r²SCAN+rVV10 predicts that C49 ZrSi2(010) on a cubic LaSb(100) substrate has a work of separation of 1.45 J/m², a shortest distance across of 2.93 Å and a contact potential of 0.459 eV.
DFT-r2SCAN predicts that ZrTaC2 in R-3m has a density of 10.26 g/cm³, an energy above competing phases of -18 meV/atom, a cohesive energy of 8.12 eV/atom and a states at Fermi level of 0.27 per eV per atom.
r²SCAN+rVV10 predicts that α-Co2Si(100) on a cubic C(100) substrate has a shortest distance across of 1.89 Å and an interface dipole of -1.36 eV.
r²SCAN+rVV10 gives face-centered cubic Au(111) on a rhombohedral CaPtF6(01-12) substrate a shortest distance across of 2.58 Å and an interface dipole of -0.290 eV.
r²SCAN+rVV10 gives rhombohedral MgPdF6(01-12) on a rhombohedral LaAlO3(10-11) substrate, fit 2 a work of separation of 1.32 J/m², a shortest distance across of 1.86 Å and an interface dipole of 2.51 eV.
r²SCAN+rVV10 gives P21/c TaON(100) on Fd-3m Gd2Ti2O7(100) a work of separation of 1.64 J/m², a shortest distance across of 2.05 Å and an interface dipole of 1.37 eV.
r²SCAN+rVV10 gives Pbam Bi2Al4O9(010) on Pm-3m SrTiO3(110) a work of separation of 0.431 J/m², a shortest distance across of 2.24 Å and an interface dipole of -1.00 eV.
r²SCAN+rVV10 predicts that tetragonal ZrAl3(101) on a cubic ScNiSb(110) substrate has a shortest distance across of 2.24 Å and an interface dipole of 0.843 eV.
r²SCAN+rVV10 predicts that cubic InP(111)A on a trigonal Ge2Sb2Te5(0001) substrate, fit 2 has a work of separation of 0.407 J/m², a shortest distance across of 3.14 Å and an interface dipole of 0.330 eV.
r²SCAN+rVV10 gives cubic SrHg(110) on a tetragonal BaHfN2(001) substrate (remark: this method failed a lab check: work of separation) a work of separation of 0.580 J/m².
r²SCAN+rVV10 with HSE06 band edges gives a cubic V3Si(110)/cubic SrTiO3(110) stack (remark: this method failed a lab check: a barrier's change between two metals on one substrate) an electron barrier of 0.0819 eV and a hole barrier of 3.25 eV.
r²SCAN+rVV10 gives face-centered cubic Al(100) on an anti-ThCr2Si2-type Gd2BiO2(001) substrate, fit 3 a work of separation of 2.20 J/m², a shortest distance across of 3.01 Å and a contact potential of 0.307 eV.
DFT-r2SCAN gives Al2Tl2Y5 in Cmce a volume of 28 Å³ per atom.
DFT-r2SCAN predicts that Pd2PrAs2 in I4/mmm has a volume of 19 Å³ per atom.
In the lab, ZnO (P63mc) shows a saturation moment per atom of 0.0045 μB (298 K, defect-induced, 480 nm sputtered oxygen-tuned film; thicker films diamagnetic, SQUID magnetometry). DFT-r2SCAN predicts that wurtzite ZnO in P63mc has a net magnetic moment of 0.0 μB per atom.
r²SCAN+rVV10 with HSE06 band edges gives rhombohedral NaTmS2(0001) grown on hexagonal MoSe2(0001) (remark: 4f levels left out) a valence offset (film less substrate) of 0.833 eV and a conduction offset (film less substrate) of 2.60 eV.
r²SCAN+rVV10 with HSE06 band edges predicts that a cubic LaZn(100)/B1 NaH(100) stack (remark: this method failed a lab check: a barrier's change between two metals on one substrate) has an electron barrier of 1.52 eV and a hole barrier of 3.38 eV.
r²SCAN+rVV10 with HSE06 band edges predicts that Pm-3m Rb3AuO(110) on I4mm BaSrTi2O6(100) [perovskite (110)] has a valence offset (film less substrate) of 2.65 eV and a conduction offset (film less substrate) of 0.316 eV.
r²SCAN+rVV10 predicts that face-centered cubic Pb(110) on a trigonal Te(10-10) substrate has a shortest distance across of 3.00 Å and an interface dipole of -0.684 eV.
r²SCAN+rVV10 predicts that tetragonal Hf2Ge(101) on a marcasite-type NiSb2(010) substrate has a work of separation of 2.02 J/m², a shortest distance across of 2.78 Å and a contact potential of -1.09 eV.
DFT-r2SCAN gives CuZrSiAs (102) in P4/nmm a work function of 4.2 eV.
r²SCAN+U predicts that Ni2GaO5B ludwigite has a formation energy of -1.9 eV per atom.
r²SCAN+rVV10 with HSE06 band edges gives cubic MgAl2O4(100) grown on orthorhombic LaAsTe(001) a valence offset (film less substrate) of -4.74 eV and a conduction offset (film less substrate) of 2.08 eV.
r²SCAN+rVV10 with HSE06 band edges predicts that a face-centered cubic Au(111)/rhombohedral RbLaS2(10-14) stack, fit 2 (remark: this method failed a lab check: a barrier's change between two metals on one substrate) has an electron barrier of 1.47 eV and a hole barrier of 1.96 eV.
dielectric-dependent PBE0 predicts that the Al0.8Tb0.2O0.91N0.39/4H-SiC interface (remark: a learned potential made the glass; 4f levels left out) has a calculated insulator gap of 4.91 eV.
r²SCAN+rVV10 gives tetragonal CuAlSe2(110) on a half-Heusler YPtSb(110) substrate a work of separation of 1.05 J/m², a shortest distance across of 2.37 Å and an interface dipole of 0.913 eV.
r²SCAN+rVV10 gives 3C-Ag(100) on a cubic SrTe(100) substrate a shortest distance across of 3.05 Å and an interface dipole of 1.17 eV.
r²SCAN+rVV10 predicts that Mo(110) on InTaO4(010) (wolframite structure) has a spacing of 1.89 Å.
r²SCAN+rVV10 with HSE06 band edges gives Fe(110)/β-gallia-type Ga2O3(010) an electron barrier of 0.895 eV.
r²SCAN+rVV10 with HSE06 band edges gives tetragonal SnO(001) grown on B1 MgO(100) a valence offset (film less substrate) of 1.91 eV and a conduction offset (film less substrate) of -4.54 eV.
r²SCAN+rVV10 gives C2/m CuAl(001) on R-3m RbTbS2(10-14) (remark: this method failed a lab check: work of separation) a work of separation of 1.01 J/m².
r²SCAN+rVV10 with HSE06 band edges predicts that cubic GaN(110) grown on orthorhombic YCrO3(001) has a valence offset (film less substrate) of 0.657 eV and a conduction offset (film less substrate) of -0.771 eV.